DFT results

Calculations on the reaction Si-O + HF → Si-F + H-O of one molecule with one Si-O bond in fluorosilicate glass (SiOF) with 7% F (modelled as Si36F8O68) (at one 1.62 Å bond picked for a low transition state, with the attacked Si bonded to 1 F and 3 O, and the leaving O to 2 Si at an angle of 122° to the bond) with PBE0-D3(BJ) on r2SCAN+rVV10 geometries (remark: barely checked against measurements; the glass is a bond-switching model; probably about 0.2 eV too low, to judge by coupled cluster on molecules; the attacked bond doesn't fully break) yield an energy of the activated complex relative to the free gas and the bare glass of 0.73 eV and a barrier to reaction from the molecule's energetically most favourable state beside the bond of 1.04 eV.
Calculations on a Si atom (bonded to 3 H and N) of intact adsorbed SiH3(NiPr2) on Mo(110), with half a layer of O in threefold hollows (2×1) (coverage 0.89 per nm²) with PBEsol ΔSCF on r2SCAN+rVV10 geometries (remark: not checked against measurements; at best metastable, as a reacted form is lower) yield a chemical shift of the silicon 2p3/2 binding energy relative to silicon bound to 3 H and N in SiH$_3$(NiPr$_2$) vapour, after adding the work function that the surface has before adsorption of -0.62 eV.
Calculations on the gas-phase ion-pair formation e⁻ + AlMe(hfac) → AlMe⁺ + hfac⁻ + e⁻ (hfac: hexafluoroacetylacetonato) with PBE0-D3(BJ)//ωB97X-D3(BJ) (remark: not checked against measurements) yield a 0 K thermochemical limit for the reaction of 8.96 eV.
With r2SCAN + T-matrix and Boltzmann transport, we obtain for La replacing Si (LaSi) in 4H-silicon carbide [P6$_3$mc, No. 186] (4H polytype, quasicubic silicon site, -1 charge state, defect density 1 × 10²⁰ cm⁻³, without phonon-electron scattering) (remark: this method missed its lab check on dopants that give free carriers; the defect's scattering is probably a little low) a κ$_L$ (⊥ c, 300 K) of 134 W m⁻¹ K⁻¹ and a lattice thermal conductivity along the c axis at 300 K of 118 W m⁻¹ K⁻¹.
With r2SCAN + harmonic transition-state theory, we obtain for missing O atom near the interface of amorphous Al$_2$O$_3$ with amorphous InGaZnO$_4$ (1.2 Å into the amorphous Al2O3 from interface 1, total charge +1, reaction: H in the O vacancy → the vacancy + H on a nearby anion) (remark: one path at one site in one model; the reactants have a lower arrangement; only H's modes are counted; no tunnelling; not checked against measurements) a factor by which the forward reaction is faster with hydrogen than with deuterium at 125 °C of 2.3 and a factor by which the forward reaction is faster with hydrogen than with deuterium at 400 °C of 1.7.
With PBEsol (partly with r2SCAN force constants) + Boltzmann transport (3- and 4-phonon and isotope scattering), we obtain for indium gallium zinc oxide [R3m, No. 160] (site disorder neglected, mean over crystal directions) (remark: not checked against measurements; the real, disordered material conducts heat much less well) a k$_L$ (T = 300 K, boundary scattering length 20 nm) of 5.47 W m⁻¹ K⁻¹, a k$_L$ (T = 300 K, boundary scattering length 100 nm) of 9.84 W m⁻¹ K⁻¹ and a k$_L$ (T = 300 K, boundary scattering length 1000 nm) of 16.7 W m⁻¹ K⁻¹.
With r2SCAN + defect scattering theory, we obtain for Sb at a substitutional site (SbRh) in rhodium [Fm$\bar{3}$m, No. 225] a residual resistivity per atomic percent in the dilute limit of 3.47 μΩ cm per at.%.
Calculations on the reaction N-H* + Ru(EtCp)2 → N-Ru(EtCp)* + EtCpH (Ru(EtCp)2 = bis(ethylcyclopentadienyl)ruthenium) at a full inhibitor layer of HCOOH (bound by HCOOH + NH2* → CHO2* + NH3; 4.3 per nm²), less one molecule per cell, on amorphous Si$_3$N$_4$, surface groups: 4.3 NH$_2$/nm² + 4.3 NH/nm² (1.16 nm² supercell, gas pressure 10 Pa) with transition-state theory on HSE06-D3(BJ)//r2SCAN+rVV10 (remark: not checked against measurements; an unconfirmed saddle; crowded by its periodic images; its edge-sharing tetrahedra may be unusually reactive; one patch of a glass that a learned potential made; the slab has a lower form; with estimated vibrations) yield an Arrhenius activation energy for reaction from the adsorbed state (250 °C) of 2.96 eV and a log k (base 10, k in s⁻¹) for the surface reaction from the adsorbed state at 250 °C of -15.5.
With HSE06 on r2SCAN geometries, we obtain for an O atom (bonded to 3 In; 3.04 Å from the defect) at interstitial H (charge +1; as a hydroxyl; nearest metals In at 2.4 Å, Ga at 2.6 Å, In at 2.7 Å, In at 2.9 Å and Ga at 3.2 Å) in amorphous oxide of In and Ga in the atomic ratio 3:1 (remark: such values missed their lab check; a learned potential made the glass) a ¹⁷O C_Q of -4.21 MHz.
Calculations on an O atom (bonded to 2 In and 2 Zn; 2.67 Å from the defect) at an O vacancy holding one H (charge -1; as H on metal; the missing O was bonded to 2 In and 2 Zn; nearest metals In at 2.1 Å, Zn at 2.2 Å, Zn at 2.3 Å, In at 2.4 Å and In at 2.8 Å) in amorphous In-Ga-Zn oxide (In:Ga:Zn = 4:2:3) with r²SCAN (remark: not checked against measurements; a learned potential made the glass; it may ionize in a larger cell; metals trap two of the electrons, and in HSE06 such forms are almost never as stable as charge +1; without the cell's charged background, about 0.2 eV higher per unit of positive charge; with the core hole its sign may differ) yield an initial-state O 1s core-level binding energy shift relative to the O average in the defect-free film of 0.55 eV and an initial-state ΔBE(O 1s) vs. the same atom without the defect of 0.29 eV.
With HSE06-D3(BJ)//r2SCAN+rVV10, we obtain for the reaction Cu(CO)* + CO(g) → Cu(CO)2* at a top Cu atom (originally bonded to 4 Cl) on CuCl$_2$(001) slab (surface area of 1.67 nm² per cell) (remark: not checked against measurements; a lower magnetic state may exist; an electron also moves, which the equation doesn't show; its electronic state is in doubt) a reaction energy for uptake of the ligand of -0.18 eV.
With HSE06-D3//r2SCAN+rVV10, we obtain for SiPh(OMe)3 adsorbed on amorphous SiO2 with 4.1 F per nm² (intact molecule, surface coverage 0.69 nm^-2) (remark: not checked against measurements; one small patch, and a learned potential made the glass; the surface is metastable, as it has a lower form) an adsorption energy E$_{ads}$ (negative = exothermic) of -0.98 eV.